Crystal	Space group	Case	Method	Result	measured
Er3Pd2B14	Cmmm	-	r²SCAN	ρ_calc 7.26 g/cm3; N(EF) 0.138 per eV per atom	-
Cs2CrO3	C2/m	-	r2SCAN+U	ρ_calc 4.58 g/cm3; energy relative to competing phases 13 meV atom⁻¹	-
PoTe	R3	-	r2SCAN+rVV10	ρ_calc 7.63 g/cm3; atomisation energy per atom 2.46 eV/atom	-
Ca2CuMnO5	Pmmm	-	r2SCAN+U	ρ_calc 4.51 g/cm3; energy relative to competing phases 86 meV atom⁻¹	-
Pr2CoTiO6	P2_1/c	-	r2SCAN+U	ρ_calc 6.58 g/cm3; energy relative to competing phases -34 meV atom⁻¹	-
SrAlSiN3	Cc	-	r²SCAN	ρ_calc 4.18 g/cm3; energy relative to competing phases 5 meV atom⁻¹; atomisation energy per atom 5.54 eV/atom	SrAlSiN3 (orthorhombic, Cmc21): density = 4.145 g/cm³ (calculated from X-ray cell)
AuTiF6	Cmmm	-	r²SCAN	ρ_calc 4.97 g/cm3; energy relative to competing phases 86 meV atom⁻¹; atomisation energy per atom 4.24 eV/atom	-
CoV2O5F2	Pnc2	-	r2SCAN+U	ρ_calc 3.43 g/cm3; energy relative to competing phases 72 meV atom⁻¹	-
Re6Co6As	R-3m	-	r²SCAN	ρ_calc 15.89 g/cm3; atomisation energy per atom 5.78 eV/atom; N(EF) 0.797 per eV per atom	-
BaSiS3	P2_12_12_1	-	r2SCAN+rVV10	ρ_calc 3.41 g/cm3; energy relative to competing phases 16 meV atom⁻¹; atomisation energy per atom 4.82 eV/atom	-
Cr2MnB2	P4/mbm	-	GGA-PBE	ρ_calc 6.76 g/cm3; energy relative to competing phases 10 meV atom⁻¹; atomisation energy per atom 5.37 eV/atom; N(EF) 0.68 per eV per atom	-
NaCo2Ge2	I4/mmm	-	r²SCAN	ρ_calc 6.15 g/cm3; energy relative to competing phases 70 meV atom⁻¹; atomisation energy per atom 3.71 eV/atom; N(EF) 0.54 per eV per atom	-
ordered Sr0.5Ca0.5Al2O4	Imm2	-	r²SCAN	ρ_calc 3.40 g/cm3; energy relative to competing phases 6 meV atom⁻¹; atomisation energy per atom 6.25 eV/atom	-
FeVO3	P63/mmc	-	r²SCAN	ρ_calc 4.93 g/cm3; energy relative to competing phases 139 meV atom⁻¹; atomisation energy per atom 5.62 eV/atom; N(EF) 0.50 per eV per atom	-
V3SiB4	Pmmm	-	GGA-PBE	ρ_calc 5.19 g/cm3; energy relative to competing phases 81 meV atom⁻¹; atomisation energy per atom 6.37 eV/atom; N(EF) 0.50 per eV per atom	-
LiMnO(PO4)	P-1	-	r2SCAN+U	ρ_calc 3.61 g/cm3; energy relative to competing phases 18 meV atom⁻¹	-
Co9S8	Fm-3m	no spin	r2SCAN+rVV10	ρ_calc 5.76 g/cm3; atomisation energy per atom 4.54 eV/atom; N(EF) 0.313 per eV per atom	Co9S8 (Fm-3m): cohesive energy = 4.23 eV per atom; Co9S8 (pentlandite, Fm-3m): density = 5.34 g/cm³ (X-ray cell)
Lu3GaO6	P2_1/c	-	GGA-PBE	ρ_calc 9.33 g/cm3; energy relative to competing phases 102 meV atom⁻¹; atomisation energy per atom 6.39 eV/atom	-
TlCu2Te2	I4/mmm	-	r2SCAN+rVV10	ρ_calc 8.03 g/cm3; energy relative to competing phases -28 meV atom⁻¹; atomisation energy per atom 3.31 eV/atom; N(EF) 0.33 per eV per atom	-
Cs2ThBr6	Fm-3m	-	r2SCAN+rVV10	ρ_calc 4.72 g/cm3; energy relative to competing phases -72 meV atom⁻¹; atomisation energy per atom 3.93 eV/atom	-
TiReGe	P-62m	-	r²SCAN	ρ_calc 11.33 g/cm3; energy relative to competing phases -62 meV atom⁻¹; atomisation energy per atom 5.89 eV/atom; N(EF) 0.21 per eV per atom	-
BaCuCoO3	C2/c	-	r²SCAN	ρ_calc 5.74 g/cm3; energy relative to competing phases 68 meV atom⁻¹; atomisation energy per atom 4.84 eV/atom	-
CoMnPt2O6	Cmmm	-	r²SCAN	ρ_calc 9.23 g/cm3; energy relative to competing phases 199 meV atom⁻¹; atomisation energy per atom 4.66 eV/atom; N(EF) 0.30 per eV per atom	-
Pb3(CO3)2F2	Cm	-	r2SCAN+rVV10	ρ_calc 7.44 g/cm3; energy relative to competing phases 10 meV atom⁻¹; atomisation energy per atom 5.12 eV/atom	-
LiMnWCl6	P312	-	r2SCAN+U	ρ_calc 3.57 g/cm3; energy relative to competing phases -8 meV atom⁻¹	-
CdSO4	R-3	-	r2SCAN+rVV10	ρ_calc 4.67 g/cm3; energy relative to competing phases 125 meV atom⁻¹; atomisation energy per atom 4.09 eV/atom	CdSO4 (orthorhombic, Pmn21): density = 4.691 g/cm³
EuUO3	Pnma	-	r²SCAN	ρ_calc 9.22 g/cm3; energy relative to competing phases 16 meV atom⁻¹; atomisation energy per atom 6.64 eV/atom	-
MnZnGe2As4	P222_1	-	r²SCAN	ρ_calc 5.10 g/cm3; energy relative to competing phases 37 meV atom⁻¹; atomisation energy per atom 3.20 eV/atom	-
Cs2InSnBr6	P4/mmm	-	r2SCAN+rVV10	ρ_calc 4.32 g/cm3; energy relative to competing phases 41 meV atom⁻¹; atomisation energy per atom 3.03 eV/atom; N(EF) 0.05 per eV per atom	-
Pb2LuSbO6	R3	-	r²SCAN	ρ_calc 9.43 g/cm3; energy relative to competing phases 21 meV atom⁻¹; atomisation energy per atom 5.02 eV/atom	-
Eu2SiO4	P2_1	-	r²SCAN	ρ_calc 6.42 g/cm3; atomisation energy per atom 6.07 eV/atom	Eu2SiO4 (monoclinic, P21/c): density = 6.67 g/cm³ (single crystal, 293 K)
SrBeO2	Cmce	-	r²SCAN	ρ_calc 4.67 g/cm3; energy relative to competing phases 8 meV atom⁻¹; atomisation energy per atom 5.80 eV/atom	-